Task: estimate the r²SCAN result for the (0001) surface plane of C3 Co1 N3 Sr3 (P6_3/m) (C3 Co1 N3 Sr3-terminated, with C3 Co1 N3 Sr3 beneath, from the bulk band edges).
Answer: IP 2.7 eV